We ran rev-vdW-DF2 on a bilayer of PtSSe (Se-Pt-S from the bottom) on ZrS2 midway between AbC AbC and AbC BcA stacking (sites lettered from the bottom, anions in capitals, strained to a common lattice) (remark: not checked against measurements; sensitive to the choice of valence shells) and found that its energy relative to AbC AbC stacking is 30.04 meV per unit cell and its interlayer spacing between the facing atomic planes is 3.091 Å.

When the product complex of the gas-phase reaction Hf(CH3O)(MeCp)2(CH3) + Si(NH2)4 → Hf(CH3O)(MeCp)(CH3)(NH2) + Si(NH2)3(cyclo[C(CH3)CHCHCHCH]) (singlet; second reactant: a molecular model of an amino group; surface modeled: silicon nitride) is calculated with ωB97X-D3(BJ), the Si-C distance (bond that the reaction forms) is 2.03 Å and the Si-C Mayer bond order (bond that the reaction forms) is 0.78.

When a Zn atom (bonded to 4 O at 1.90 to 2.13 Å) in amorphous multicomponent oxide with In, Ga and Zn cations in a mole ratio of 1:3:6 (quenched sample no. 6, free of defects) is calculated with HSE06 on r²SCAN geometries (remark: such values missed their lab check; a learned potential made the glass), the quadrupole coupling C_Q of ⁶⁷Zn is -25.9 MHz.

We ran r²SCAN on the (Na_Cd + V_Cd) complex in zinc-blende cadmium telluride (ground-state configuration in each charge state) (remark: not checked against measurements) and found that its relaxation volume (charge -1, Fermi level at the valence band top) is -19.6 Å³, its relaxation volume (charge -1, Fermi level at the conduction band bottom) is -32.3 Å³, its slope of the formation energy with tensile biaxial strain in the (001) plane (charge -1, Fermi level at the valence band top, minimum over orientations) is 0 meV/%, its slope of the formation energy with tensile biaxial strain in the (001) plane (charge -1, Fermi level at the valence band top, maximum over orientations) is 97 meV/%, its slope of the formation energy with tensile strain under uniaxial stress along [110] (charge -1, Fermi level at the valence band top, minimum over orientations) is -1 meV/% and its slope of the formation energy with tensile strain under uniaxial stress along [110] (charge -1, Fermi level at the valence band top, maximum over orientations) is 82 meV/%.

When a random distribution of Ti on the Al sublattice of ruthenium aluminide (RuAl) (space group Pm-3m) (2.8 defects per 100 lattice sites, i.e. 6% of the Al sublattice) is calculated with PBEsol, the density of states at the Fermi level is 0.78 states/(eV atom).

When the Cu monomer on Al(111) with a quarter of the first-layer atoms replaced by Si is calculated with transition-state theory on RPBE with r²SCAN+rVV10's prefactor (remark: not checked against measurements; the adatom is metastable, as it's lower once it enters or rearranges the surface; it's partly embedded in the top layer; the added element's arrangement is assumed; the prefactor is assumed, and may be tenfold off), the rate per path of exchange with a surface atom (25 °C) is 1.4e+11 s⁻¹.

We ran r²SCAN on r²SCAN+rVV10 geometries on 2H-phase WS2 (P63/mmc) with 1% N-for-S substitution (dopant concentration 3.7×10²⁰ cm⁻³) (bulk layered host at its undoped r2SCAN+rVV10 lattice constants, regularly spaced neutral dopants, without spin-orbit effects) (remark: not checked against measurements) and found that its Fermi level below the valence band edge (undoped host with as many holes in rigid bands) is 0.268 eV and its density of states at the Fermi level (undoped host with as many holes in rigid bands) is 2.1e+21 per eV per cm³.

When an O atom (bonded to 3 Ga; 2.94 Å from the defect) at interstitial H (charge -1; as H on metal; nearest metals Zn at 1.7 Å, Ga at 1.8 Å, Zn at 3.1 Å, Zn at 3.2 Å and Ga at 3.2 Å) in amorphous Ga-Zn mixed oxide with a molar Ga-to-Zn ratio of 1:1 is calculated with HSE06 on r²SCAN geometries (remark: such values missed their lab check; a learned potential made the glass; usually not the lowest form at this charge), the quadrupole coupling C_Q of ¹⁷O is 5.40 MHz.